At the r2SCAN level, Ti3AlC4 [Pm-3m] shows a mean linear CTE at room temperature of 7.3 ppm/°C, an average linear thermal expansion coefficient between 300 and 1000 K of 9.0 ppm/°C, a mean linear CTE at room temperature (full QHA) of 7.5 ppm/°C, a Grüneisen parameter γ at room temperature of 1.76, a thermal pressure coefficient at room temperature of 5.2 MPa/K and a ZPE-induced relative change in equilibrium volume of 0.83 % of volume.

According to r2SCAN, Sm2SiO4Te [Pbcm] has a samarium phonon band centre of 123 cm-1, a silicon phonon band centre of 576 cm-1, an oxygen phonon band centre of 470 cm-1 and a tellurium phonon band centre of 110 cm-1.

According to r²SCAN and r²SCAN+rVV10, Bi3O2S3 [I4/mmm] (remark: has imaginary modes) has an ε(0) of 99.5.

At the r²SCAN+SOC level, positive charge carriers (holes) in Li16Ta2ON8 [R-3] shows a maximum PF/τ at room temperature of 16 ×10¹⁰ W/(m K² s), a maximum PF/τ at 600 K of 17 ×10¹⁰ W/(m K² s) and a maximum PF/τ at 900 K of 16 ×10¹⁰ W/(m K² s).